Calculated properties

Ag3 Mg2 Sr1 in Cmcm, no. 63
functional: DFT (r2SCAN)
⟨q_Bader⟩(Sr): 1.41 e
⟨q_Bader⟩(Mg): 1.39 e
⟨q_Bader⟩(Ag): -1.40 e

barium manganate in P2₁2₁2₁, no. 19
functional: r2SCAN+U
⟨q_Bader⟩(Ba): 1.70 e
⟨q_Bader⟩(Mn): 2.01 e
⟨q_Bader⟩(O): -0.93 e

B2 Bi1 O6 Sr1 in C2/c, no. 15
functional: DFT (r2SCAN)
⟨q_Bader⟩(Sr): 1.68 e
⟨q_Bader⟩(Bi): 2.28 e
⟨q_Bader⟩(B): 2.41 e
⟨q_Bader⟩(O): -1.46 e

HfZn2Ge in P4/mmm
functional: DFT (r2SCAN)
⟨q_Bader⟩(Hf): 1.37 e
⟨q_Bader⟩(Zn): -0.23 e
⟨q_Bader⟩(Ge): -0.90 e

GaSiS3 in P-31m
functional: r2SCAN+rVV10
⟨q_Bader⟩(Ga): 1.33 e
⟨q_Bader⟩(Si): 2.00 e
⟨q_Bader⟩(S): -1.11 e

AgAlS2 in P3m1
functional: DFT (r2SCAN)
⟨q_Bader⟩(Ag): 0.44 e
⟨q_Bader⟩(Al): 2.36 e
⟨q_Bader⟩(S): -1.40 e

RbAg5Se3 in P4/nbm
functional: DFT (r2SCAN)
⟨q_Bader⟩(Rb): 0.82 e
⟨q_Bader⟩(Ag): 0.26 e
⟨q_Bader⟩(Se): -0.71 e

La4GaN2 in Cmcm
functional: DFT (r2SCAN)
⟨q_Bader⟩(La): 1.35 e
⟨q_Bader⟩(Ga): -1.72 e
⟨q_Bader⟩(N): -1.83 e

NaScB2O5 in P21/c
functional: DFT (r2SCAN)
⟨q_Bader⟩(Na): 0.90 e
⟨q_Bader⟩(Sc): 2.16 e
⟨q_Bader⟩(B): 2.42 e
⟨q_Bader⟩(O): -1.58 e

Sr3BiP in P21/c
functional: r2SCAN+rVV10
⟨q_Bader⟩(Sr): 1.36 e
⟨q_Bader⟩(Bi): -2.01 e
⟨q_Bader⟩(P): -2.08 e

Si2 Zn1 Zr2 in C2/m, no. 12
functional: DFT (r2SCAN)
⟨q_Bader⟩(Zr): 1.35 e
⟨q_Bader⟩(Zn): -0.38 e
⟨q_Bader⟩(Si): -1.16 e

Y3Ni8Sn in R3m
functional: DFT (r2SCAN)
⟨q_Bader⟩(Y): 1.53 e
⟨q_Bader⟩(Ni): -0.57 e
⟨q_Bader⟩(Sn): -0.02 e

Fe1 S1 Se1 in P2₁3, no. 198
functional: DFT (r2SCAN)
⟨q_Bader⟩(Fe): 0.71 e
⟨q_Bader⟩(Se): -0.17 e
⟨q_Bader⟩(S): -0.53 e

Au2 Ba3 Sn3 in Cmcm, no. 63
functional: DFT (r2SCAN)
⟨q_Bader⟩(Ba): 1.29 e
⟨q_Bader⟩(Au): -1.05 e
⟨q_Bader⟩(Sn): -0.58 e

Ba3 O9 Rh2 Sr1 in P3̄m1, no. 164
functional: DFT (r2SCAN)
⟨q_Bader⟩(Ba): 1.60 e
⟨q_Bader⟩(Sr): 1.56 e
⟨q_Bader⟩(Rh): 1.80 e
⟨q_Bader⟩(O): -1.11 e

Ag1 Au2 Ga2 Sr1 in P3̄m1, no. 164
functional: DFT (r2SCAN)
⟨q_Bader⟩(Sr): 1.45 e
⟨q_Bader⟩(Ag): 0.04 e
⟨q_Bader⟩(Au): -1.05 e
⟨q_Bader⟩(Ga): 0.31 e

La1 Mn4 Si4 Y1 in P4/mmm, no. 123
functional: DFT (r2SCAN)
⟨q_Bader⟩(La): 1.45 e
⟨q_Bader⟩(Y): 1.71 e
⟨q_Bader⟩(Mn): 0.32 e
⟨q_Bader⟩(Si): -1.12 e

C1 N3 O4 Y8 in R3̄m, no. 166
functional: DFT (r2SCAN)
⟨q_Bader⟩(Y): 1.84 e
⟨q_Bader⟩(C): -2.35 e
⟨q_Bader⟩(O): -1.56 e
⟨q_Bader⟩(N): -2.04 e

C₁₃H₆F₅N in P1̄, no. 2
functional: r2SCAN+rVV10
⟨q_Bader⟩(C): 0.32 e
⟨q_Bader⟩(H): 0.08 e
⟨q_Bader⟩(N): -1.28 e
⟨q_Bader⟩(F): -0.67 e

Ca1 Ir3 Si2 in Imma, no. 74
functional: DFT (r2SCAN)
⟨q_Bader⟩(Ca): 1.45 e
⟨q_Bader⟩(Ir): -1.26 e
⟨q_Bader⟩(Si): 1.17 e

Al3 C3 Cr4 Nb2 in C2/c, no. 15
functional: DFT (r2SCAN)
⟨q_Bader⟩(Nb): 1.27 e
⟨q_Bader⟩(Cr): 0.46 e
⟨q_Bader⟩(Al): 0.17 e
⟨q_Bader⟩(C): -1.63 e

Co5 Hf1 P2 in Immm, no. 71
functional: DFT (r2SCAN)
⟨q_Bader⟩(Hf): 1.83 e
⟨q_Bader⟩(Co): -0.09 e
⟨q_Bader⟩(P): -0.68 e

C₉H₆O₄ in P2₁/c, no. 14
functional: r2SCAN+rVV10
⟨q_Bader⟩(C): 0.45 e
⟨q_Bader⟩(H): 0.10 e
⟨q_Bader⟩(O): -1.15 e

wolframite-type ferric vanadate
functional: r2SCAN+U
⟨q_Bader⟩(Fe): 1.98 e
⟨q_Bader⟩(V): 2.39 e
⟨q_Bader⟩(O): -1.09 e

Cd2 Cs2 Pb1 Te4 in C2/m, no. 12
functional: r2SCAN+rVV10
⟨q_Bader⟩(Cs): 0.77 e
⟨q_Bader⟩(Pb): 0.80 e
⟨q_Bader⟩(Cd): 0.56 e
⟨q_Bader⟩(Te): -0.86 e

Cu1 Rh2 in C2/m, no. 12
functional: DFT (r2SCAN)
⟨q_Bader⟩(Rh): -0.10 e
⟨q_Bader⟩(Cu): 0.20 e

Ga2 Tb1 in P6/mmm, no. 191
functional: DFT (r2SCAN)
⟨q_Bader⟩(Tb): 1.53 e
⟨q_Bader⟩(Ga): -0.76 e

Ga1 Ir1 Rh1 Ta1 in I4̄m2, no. 119
functional: DFT (r2SCAN)
⟨q_Bader⟩(Ta): 1.56 e
⟨q_Bader⟩(Rh): -0.71 e
⟨q_Bader⟩(Ir): -1.25 e
⟨q_Bader⟩(Ga): 0.39 e

SnGe4O9 in C2
functional: DFT (r2SCAN)
⟨q_Bader⟩(Sn): 1.56 e
⟨q_Bader⟩(Ge): 2.53 e
⟨q_Bader⟩(O): -1.30 e

Cd3 Cs4 F10 in I4/mmm, no. 139
functional: DFT (r2SCAN)
⟨q_Bader⟩(Cs): 0.91 e
⟨q_Bader⟩(Cd): 1.49 e
⟨q_Bader⟩(F): -0.81 e

Fe2P-type Pt₂Ge in P6̄2m, no. 189
functional: DFT (r2SCAN)
⟨q_Bader⟩(Pt): -0.38 e
⟨q_Bader⟩(Ge): 0.76 e

Bi1 O6 Ru1 Sr2 in P2₁/c, no. 14
functional: DFT (r2SCAN)
⟨q_Bader⟩(Sr): 1.63 e
⟨q_Bader⟩(Bi): 1.95 e
⟨q_Bader⟩(Ru): 2.10 e
⟨q_Bader⟩(O): -1.22 e